First-principles data

## VGa (Cmcm), -0.75% biaxial strain in the (001) plane
CHGNet 0.3.0 (machine-learned potential) results
total energy per atom referenced to zero strain: 0.668 meV per atom
mean in-plane normal stress in the tension-positive convention: -1.082 GPa

## Cd4Zn3S6Se (R3m), +1% biaxial strain in the (0001) plane, other dimensions held
r2SCAN results
total energy per atom referenced to zero strain: 2.019 meV per atom
mean in-plane normal stress in the tension-positive convention: 1.357 GPa

## Cu2CdSnTe4 (I-42m), +2.25% uniaxial strain along [100]
r2SCAN results
total energy per atom referenced to zero strain: 1.715 meV per atom
σ (uniaxial, tension positive): 0.827 GPa

## Al3B2As5 (R3m), -1.2% biaxial strain in the (10-10) plane
MS0 results
total energy per atom referenced to zero strain: 3.759 meV per atom
mean in-plane normal stress in the tension-positive convention: -2.620 GPa

## Sc3In3GaN7 (R3m), +0.5% biaxial strain in the (0001) plane
r2SCAN results
total energy per atom referenced to zero strain: 0.850 meV per atom
mean in-plane normal stress in the tension-positive convention: 2.314 GPa

## SrCu (R-3m), -3% uniaxial strain along [0001]
SevenNet-l3i5 (machine-learned potential) results
total energy per atom referenced to zero strain: 2.357 meV per atom
σ (uniaxial, tension positive): -0.792 GPa

## TiNiSi4 (P4/mmm), +1.6% biaxial strain in the (100) plane
SevenNet-0 (machine-learned potential) results
total energy per atom referenced to zero strain: 3.534 meV per atom
mean in-plane normal stress in the tension-positive convention: 2.315 GPa

## magnesium boron nitride (Mg3BN3) (P63/mmc), -1.5% uniaxial strain along [1-100]
r2SCAN results
total energy per atom referenced to zero strain: 0.995 meV per atom
σ (uniaxial, tension positive): -1.681 GPa

## InBSb2 (P-4m2), -1% uniaxial strain along [100]
PET-OMat-S (machine-learned potential) results
total energy per atom referenced to zero strain: 0.326 meV per atom
σ (uniaxial, tension positive): -0.383 GPa

## In2Ga2S5Se (C2), -4.5% uniaxial strain along [100]
PBEsol results
total energy per atom referenced to zero strain: 11.44 meV per atom
σ (uniaxial, tension positive): -4.166 GPa

## CdZn3Se3Te (Pmm2), -1.2% uniaxial strain along [010]
PET-OMat-S (machine-learned potential) results
total energy per atom referenced to zero strain: 0.761 meV per atom
σ (uniaxial, tension positive): -0.763 GPa

## RbIn4I5 (I4/m), +2.25% biaxial strain in the (001) plane, other dimensions held
r2SCAN results
total energy per atom referenced to zero strain: 4.818 meV per atom
mean in-plane normal stress in the tension-positive convention: 0.709 GPa